We ran PBEsol on HfZr₂N₃ (P3̄m1) and found that its a is 3.205 Å and its c is 7.868 Å.